- low-density a-InGaZnO4 model with ρ = 5.24 g·cm⁻³, O atom (bonded to 2 In and 1 Ga; 3.69 Å from the defect) at an O vacancy holding one H (charge -1; as H on metal; the missing O was bonded to 2 Ga and 1 Zn; nearest metals Ga at 1.4 Å, Ga at 1.4 Å, Zn at 1.9 Å, Ga at 3.8 Å and In at 3.8 Å): r2SCAN meta-GGA (remark: not checked against measurements; a learned potential made the glass; metals trap two of the electrons, and in HSE06 such forms are almost never as stable as charge +1; without the cell's charged background, about 0.2 eV higher per unit of positive charge; with the core hole its sign may differ) initial-state O 1s core-level binding energy shift relative to the O average in the defect-free film 0.24 eV, initial-state ΔBE(O 1s) vs. the same atom without the defect -0.07 eV